Simulation summary

formula & space group & case & functional & remark & result \\
\hline
ScHfTi₂Sb₂ & I4mm & (100) face, 5.9 Å thin film & r2SCAN+SOC & - & density of states within about 0.2 eV of the Fermi level 1.456 states/eV per atom \\
Nb₂Te & C2/m & (001) face, 9.5 Å thin film & r2SCAN & - & density of states within about 0.2 eV of the Fermi level 0.356 states/eV per atom \\
TiTe (titanium monotelluride) & Pnma & (110) face, 9.7 Å thin film & r2SCAN & - & density of states within about 0.2 eV of the Fermi level 0.835 states/eV per atom \\
Sc₃Pt₂Ga₃ & P6̄2m & (101̄0) face, 12.2 Å thin film & HSE12 & - & density of states within about 0.2 eV of the Fermi level 0.358 states/eV per atom \\
La4Zn3Ga & R-3m & - & HISS & - & density of states within about 0.2 eV of the Fermi level 0.904 states/eV per atom \\
HfTi4N5 & I4/mmm & (110) surface, 8.6 Å film & HSE06 & - & density of states within about 0.2 eV of the Fermi level 0.328 states/eV per atom \\
Ru₂Ir₂CuAl₃ & R3̄m & - & SOGGA & - & density of states within about 0.2 eV of the Fermi level 0.682 states/eV per atom \\
Ag₂Cu₃Al & - & slab model of the (001) surface, roughly 13 angstroms thick, using the ordered phase's crystallographic axes, outermost silver atoms replaced by platinum & WC & - & density of states within about 0.2 eV of the Fermi level 0.373 states/eV per atom \\
NbVC & C2/m & (010) face, 9.0 Å thin film & HSE06 & - & density of states within about 0.2 eV of the Fermi level 0.420 states/eV per atom \\
Hf₂N (dihafnium nitride) & Pnnm & (010) face, 5.4 Å thin film & optB88-vdW & - & density of states within about 0.2 eV of the Fermi level 1.179 states/eV per atom \\
Ti₃AuAl₂ & Cmmm & (010) face, 11.7 Å thin film & BLYP & - & density of states within about 0.2 eV of the Fermi level 1.256 states/eV per atom \\
ZrNbAlC & P6̄m2 & (112̄0) face, 7.9 Å thin film & LDA & - & density of states within about 0.2 eV of the Fermi level 0.576 states/eV per atom \\
FeCoAl₂ & Fm3̄m & (110) face, 4.0 Å thin film & HSE06 & - & density of states within about 0.2 eV of the Fermi level 0.176 states/eV per atom; spin polarisation near the Fermi level 53.33 %; largest spin moment on one atom 3.040 μB \\
Mg₂Sn₅ & P4/mbm & (100) face, 10.4 Å thin film & WC & doubtful & density of states within about 0.2 eV of the Fermi level 0.455 states/eV per atom \\
Ca₆Pd₅Ag & Cmmm & (010) face, 7.4 Å thin film & LDA & doubtful & density of states within about 0.2 eV of the Fermi level 0.331 states/eV per atom \\
PdAu₃In & Cmcm & - & HSE06 & - & density of states within about 0.2 eV of the Fermi level 0.260 states/eV per atom \\
MoRu3Si2 & P4/mmm & - & HSE06 & - & density of states within about 0.2 eV of the Fermi level 0.276 states/eV per atom \\
Sc₄ZrRu₅ & P4/mmm & (110) face, 6.8 Å thin film & LDA & - & density of states within about 0.2 eV of the Fermi level 1.208 states/eV per atom \\
Rh₂CuAl₃ & P4/mmm & (110) face, 8.3 Å thin film & vdW-DF-cx & - & density of states within about 0.2 eV of the Fermi level 0.496 states/eV per atom \\
Au₂Ag₃Cu₂ & Cmmm & (100) face, 10.2 Å thin film & HSE03 & - & density of states within about 0.2 eV of the Fermi level 0.249 states/eV per atom \\
BaMgCu₂ & P6₃/mmc & - & HSE12 & - & density of states within about 0.2 eV of the Fermi level 0.475 states/eV per atom \\
Mn2Fe5Co & R3m & (11-20) surface, 4.8 Å film & r2SCAN & - & density of states within about 0.2 eV of the Fermi level 0.617 states/eV per atom; spin polarisation near the Fermi level -35.45 %; largest spin moment on one atom 4.096 μB \\
Sc₄CoPd₂Zn & R3̄m & (101̄0) face, 4.0 Å thin film & r2SCAN & - & density of states within about 0.2 eV of the Fermi level 0.846 states/eV per atom \\
NiSn₃ & P6₃/m & (0001) face, 7.9 Å thin film & optPBE-vdW & doubtful & density of states within about 0.2 eV of the Fermi level 0.573 states/eV per atom \\
AuCu3-type YbIn₃ & - & (111) face, 7.9 Å thin film & HISS & - & density of states within about 0.2 eV of the Fermi level 0.474 states/eV per atom \\
Mg₂Rh & I4/mmm & (110) face, 4.5 Å thin film & rVV10 & - & density of states within about 0.2 eV of the Fermi level 0.722 states/eV per atom \\
HfTiPd4Al2 & P-6m2 & - & PBEsol & - & density of states within about 0.2 eV of the Fermi level 0.650 states/eV per atom; shear modulus (Hill average) 50.15 GPa; Young's modulus (Hill average) 136.7 GPa; elastic constant C11 254.4 GPa; elastic constant C12 131.2 GPa; elastic constant C13 112.9 GPa \\
ScAlGe & C2/m & (100) face, 8.2 Å thin film & HSE12+SOC & - & density of states within about 0.2 eV of the Fermi level 0.289 states/eV per atom \\
FePtCu & Imm2 & (010) face, 9.1 Å thin film & HSE06 & - & density of states within about 0.2 eV of the Fermi level 0.327 states/eV per atom; spin polarisation near the Fermi level -27.99 %; largest spin moment on one atom 3.542 μB \\
Ta₃WC₃ & R3m & (112̄0) face, 6.1 Å thin film & r2SCAN+SOC & - & density of states within about 0.2 eV of the Fermi level 0.590 states/eV per atom \\
Mn₂NiAl₃ & P4/mmm & (110) face, 3.9 Å thin film & WC & doubtful & density of states within about 0.2 eV of the Fermi level 0.878 states/eV per atom; spin polarisation near the Fermi level -54.08 % \\
Pd2Ga2Al & - & (10-10) film, about 11 Å thick (on the ordered crystal's own axes), with Tl for the outermost Ga & WC & - & density of states within about 0.2 eV of the Fermi level 0.408 states/eV per atom \\